Simulation summary

Pca2₁ Hf₀.₅Zr₀.₅O₂ with 6.25% Mg on cation sites, compensated by vacancies on 3.12% of O sites, (001) layer under equibiaxial strain of 0%, one Hf₁₅Zr₁₅Mg₂O₆₂ special quasi-random cell, domain-wall-free switching through Pbcm with oxygen displaced across the cation layers / r2SCAN+rVV10 (remark: not checked against measurements) / switching barrier: 161.3 meV per formula unit / energy of the reversed state relative to the start, with the dopants left in place: 18.8 meV per formula unit / spontaneous polarization (half the charge switched along c): 69.4 μC/cm²
sliding parallel MoSi₂N₄ bilayer, from AbBcBbA BcCaCcB to AbBcBbA CaAbAaC stacking, with +2% biaxial strain applied, stacking notation starts at the bottom, capitals mark anions / HSE06-D3(BJ) on r2SCAN+rVV10 geometries (remark: not checked against measurements) / change in the electrostatic potential step (vacuum above minus below): -313.8 mV / switchable 2D polarization (half the magnitude of the change in the vertical dipole per area): 1.389 pC/m
hydroxylated cubic bixbyite In₂O₃(111) (3.4 bridging OH/nm²), Cl atom (in Cl5Si2; bonded to Si; one of 4 alike) of the adsorbed product of the step O-H* + Si2Cl6 → O-Si(SiCl3)Cl2* + HCl (SiCl3 = trichlorosilyl), adsorbed at a surface density of 0.56 × 10¹⁴ per cm² / r2SCAN on r2SCAN+rVV10 geometries (remark: the product may have lower forms) / Bader charge of Cl (ground state): -0.73 e / Bader charge of Cl (with the core hole, counting its charge): 0.01 e / adsorbate's gain of Bader electrons with the core hole (which overstates the charge transfer): 0.13 / range of the initial-state Cl 2p3/2 shifts over the like atoms (highest less lowest): 0.68 eV
(101)-oriented alpha-cristobalite SiO₂ with 4.9 Q3 Si-OH surface sites per nm², band of the antisymmetric Si-O stretch of O bonded to two Si (one mode per cell) at the reacting site before the step O-SiMe3* + SiH2Cl2 → O-SiH2Cl* + SiMe3Cl (earlier: SiMe3(NMe2) binds at O-H and loses NMe2 as HNMe2), 1.6 nm² per periodic cell / DFT-PBEsol / mean length of the stretching bonds: 1.637 Å
the reaction CH3CH(CH3)OH* → CH3CH(CH2)OH* + H* on Mo(110) precovered with 5.3 Br per nm², 1.12 nm² cell / harmonic transition-state theory on RPBE//rev-vdW-DF2 (remark: any barrier to entering the layer is left out; may be too fast, as any rise to the separated fragments isn't counted) / log10 of the reaction probability per collision from the gas (300 °C, if the layer doesn't block it): -17.0
(0001)-oriented wurtzite-phase ZnO, surface-hydroxylated to 5.6 bridging OH groups/nm², surface O atom (bonded to 2 H and Zn; donating an H bond to Cl, donating an H bond to O; 0.7 Å above the adsorbate-free surface's top heavy atom) beside reacted SiHCl3 (split into Cl2HSi (on O) and Cl (on Zn)), adsorbed at a surface density of 0.92 × 10¹⁴ per cm² / HSE06 ΔSCF on r2SCAN+rVV10 geometries (remark: its lab check passed, but had no case like this; the slab has an unscreened polarization field; the slab's own field lowers the top's lines by roughly 0.2 eV against the substrate's; other products may be lower) / core-level O 1s binding energy (from the vacuum level of the adsorbate-free surface, calibrated to one measured line): 536.31 eV / core-level O 1s binding-energy shift (relative to the substrate's own line): 3.20 eV
Ce-doped antipolar orthorhombic Pbca Hf₀.₅Zr₀.₅O₂ with 12.5% of the cation sites occupied by Ce, epitaxial constraint: polar phase (111), biaxial strain 0%, orientation of lowest energy for this phase, 1 SQS, Hf₁₄Zr₁₄Ce₄O₆₄ / HSE06 on r2SCAN+rVV10 geometries (remark: not checked against measurements) / calculated band gap (counting any defect levels): 3.96 eV
hydroxylated (001) face of monoclinic-phase HfO₂ bearing 7.6 bridging OH groups per square nanometer, Cl atom (in Cl5Si2; bonded to Si, and to Hf of the surface; accepting an H bond from O) of the adsorbed product of the step O-H* + Si2Cl6 → O-Si(SiCl3)Cl2* + HCl (SiCl3 = trichlorosilyl), adsorbed at a surface density of 0.95 × 10¹⁴ per cm² / r2SCAN+rVV10 (remark: the product may have lower forms) / bond length Cl-Si: 2.27 Å / bond length Cl-Hf (to the surface): 2.68 Å / hydrogen-bond length from H to its acceptor (accepted from O): 2.50 Å / height above the adsorbate-free surface's top heavy atom: 1.2 Å
parallel bilayer of Bi2Te3 midway between AbCaB CaBcA and AbCaB AbCaB stacking, stacking written from the bottom layer up, anion sites capitalized / HSE06-D3(BJ) on r2SCAN+rVV10 geometries (remark: not checked against measurements; sensitive to the layer spacing, which this method didn't relax) / energy relative to AbCaB CaBcA stacking: 93.08 meV per unit cell
NH₂/NH-terminated β-Si₃N₄(0001) (6.0 NH₂/nm², 6.0 NH/nm²), etch step (*N)2(*NH)Si(OH) + HCl(g) → (*N)2(*NH)SiCl + H2O(g) (HCl replacing OH), A_cell = 1.50 nm² / r2SCAN+rVV10 (remark: this method missed its lab check on barriers; a higher saddle may lie on the way) / transition-state energy (relative to the separated reactants): 1.41 eV / reverse barrier (from the adsorbed products): 1.60 eV
reaction Ir(cod)(Cp)* + O* → Ir(cod)* + cyclo[CH(O)CHCHCHCH]* on Ir(211), cod: 1,5-cyclooctadiene / optB88-vdW//rev-vdW-DF2 (remark: this method puts whole depositions too far uphill; an adsorbate's ring lies on the surface, and has nearly left its metal) / reaction energy (each species adsorbed separately): -0.92 eV
the aqueous cleavage of the Si-O bond of Si(CH2CH2CF3)(CH3)2-OSiH3 (a cluster model of a silylated oxide or low-k film) by HF with H3O⁺, 3 further explicit waters, etchant at 1 mol/L, its parts already together, direct path with no adduct / ωB97M-V/SMD//B3LYP-D4 (remark: this method missed its lab check) / Gibbs energy of the reactant complex relative to the separated reactants (25 °C): 31.4 kJ/mol / Gibbs energy of the transition state relative to the separated reactants (Si-F forms, Si-O breaks and 3 H transfers, 25 °C): 81.7 kJ/mol / Gibbs energy of the product complex relative to the separated reactants (25 °C): 13.8 kJ/mol